{"formula": "methylated amorphous SiO2 (a model of SiOCH), with 2.8 Si-CH3 and 1.4 OH per nm²", "case": "reaction OH* + HCOOH → O2CH* + H2O, 1.45 nm² cell, gas at 10 Pa", "xc": "transition-state theory on r²SCAN+rVV10", "remark": "this method missed its lab check on sticking probabilities; one patch of a glass that a learned potential made; the saddle covers only part of the step; the slab may have a lower form", "log10 of the net turnover frequency in s⁻¹ at 150 °C, neglecting competing reactions": -2.6, "log10 of the net turnover frequency in s⁻¹ at 250 °C, neglecting competing reactions": -2.3, "log10 of the net turnover frequency in s⁻¹ at 350 °C, neglecting competing reactions": -2.1, "log10 of the net turnover frequency in s⁻¹ at 450 °C, neglecting competing reactions": -1.9}
{"formula": "amorphous Si3N4 with 4.3 NH2 and 4.3 NH per nm², carrying the product of Ru(tmm)(CO)3 → Ru(tmm)(CO)2* + CO", "case": "reaction Ru(tmm)(CO)2* + H2 → RuH(CO)2(tmm·H)* (and then RuC6H8O2 leaves to the gas), in-plane cell area 1.16 nm², pressure of the gas 10 Pa", "xc": "transition-state theory on r²SCAN+rVV10", "remark": "not checked against measurements; an upper limit; its edge-sharing tetrahedra may be unusually reactive; one patch of a glass that a learned potential made; the slab has a lower form", "log10 of the net turnover frequency in s⁻¹ at 150 °C, neglecting competing reactions": -7.6, "log10 of the net turnover frequency in s⁻¹ at 250 °C, neglecting competing reactions": -5.5, "log10 of the net turnover frequency in s⁻¹ at 350 °C, neglecting competing reactions": -3.9, "log10 of the net turnover frequency in s⁻¹ at 450 °C, neglecting competing reactions": -2.8}